DFT results

HgZnSe2 in I-42d / r2SCAN / density: 6.81 g/cm³ / energy above competing phases: 9 meV/atom / cohesive energy: 2.29 eV/atom
Ba₃Al₂Sb₄ in Pnnm, temperature: 300 / r2SCAN / lattice thermal conductivity in its best direction at 300 K by the Boltzmann equation in r2SCAN: 2.89 W/(m K) / mean lattice thermal conductivity with one isotope of each element at 300 K by the Boltzmann equation in r2SCAN: 2.01 W/(m K) / share of the heat-carrying phonons' scattering that is by four-phonon collisions at 300 K by the Boltzmann equation in r2SCAN: 6.7 % / free path beyond which half of the heat is carried at 300 K by the Boltzmann equation in r2SCAN: 24.2 nm / lattice thermal conductivity along a at 300 K by the Boltzmann equation in r2SCAN: 1.37 W/(m K) / lattice thermal conductivity along b at 300 K by the Boltzmann equation in r2SCAN: 1.74 W/(m K)